Computed values

With GGA-PBEsol, we obtain for PbSrSn2O6 (P4/mmm) (remark: doubtful) a hole mass (harmonic mean over directions) of 1.260 m_e.
With GGA-PBEsol, we obtain for Cs2RbI3 (I4/mmm) a hole mass (harmonic mean over directions) of 1.145 m_e.
Calculations on ordered Al0.25In0.5Ga0.25N (Cm) ([010]–[100] shear strain: +2.25%) with TPSS yield a hole mass (harmonic mean over directions) of 0.231 m_e.
With rev-vdW-DF2, we obtain for P2SiWO8 (Pm) a hole mass (harmonic mean over directions) of 1.214 m_e.
Calculations on anatase TiO2 (under biaxial strain of +2.4% in the (001) plane) with r²SCAN yield a hole mass (harmonic mean over directions) of 1.443 m_e. Experimentally, unstrained TiO2 (anatase, I41/amd) has a hole mass of 0.8 m_e.
With vdW-DF2, we obtain for SiO2 (Pna2_1) (under biaxial strain of +3% in the (001) plane) a hole mass (harmonic mean over directions) of 2.598 m_e, an energy relative to the unstrained cell of 5.622 meV/atom and a mean in-plane stress, positive in tension of 2.039 GPa.
Calculations on W2Mo2SSe7 (P3m1) (-2.4% biaxial strain in the (0001) plane) with PBE+D3(BJ) (remark: doubtful) yield a hole mass (harmonic mean over directions) of 0.737 m_e.
With PBEsol+D3(BJ), we obtain for a sheet of Ga4TeSeS2 a hole mass (harmonic mean over directions) of 0.193 m_e.